When the initial uptake of tricarbonyl(trimethylenemethane)ruthenium after the inhibitor acetylacetone (enol) (100 Pa; a full layer wherever it stays) on bare TiN(100) versus amorphous SiO2 with 4.1 OH per nm² (p_precursor = 10 Pa) is calculated with transition-state theory on optB88-vdW//r2SCAN+rVV10 (no better than guessing on published processes) (remark: r2SCAN+rVV10 missed its lab check on sticking probabilities; first steps on ideal surfaces, not a film's selectivity; one patch of a glass that a learned potential made; the limits are for a further step that takes 1 s or no time; the reference surface relaxed to a lower form; the slab has a lower form; this approach missed its lab check on selectivity; uptake on TiN(100) may be too low), the lower-bound log₁₀ uptake-rate ratio, TiN(100)/SiO2, at 250 °C is -28.9, the lower-bound log₁₀ uptake-rate ratio, TiN(100)/SiO2, at 350 °C is -24.4, the upper estimate of the log10 relative uptake rate, TiN (100) versus SiO2, at 250 °C is -26.7 and the upper estimate of the log10 relative uptake rate, TiN (100) versus SiO2, at 350 °C is -20.4.